Simulation summary

## rhombohedral PtN$_2$O$_2$ (R-3m), +1.5% (0001) biaxial strain
r²SCAN+D3(BJ) results
strain energy: 4.368 meV/atom
⟨σ$_∥$⟩ (tension positive): 3.742 GPa

## Mg2HgN2 (C2/m)
HSE06 hybrid DFT results
remark: doubtful
harmonic mean of the directional hole effective masses: 1.058 m_e

## trigonal CaMn$_2$P$_2$ (P-3m1)
HSE06 hybrid DFT results
remark: doubtful: the cell may not be fully relaxed; without LO-TO splitting
top zone-centre optical mode: 276 1/cm

## hexagonal molybdenum monophosphide, ε_[1-100] = +0.8%, uniaxial
rVV10 results
lowest Γ-point phonon frequency excluding acoustic modes (imaginary reported as negative): 378.6 1/cm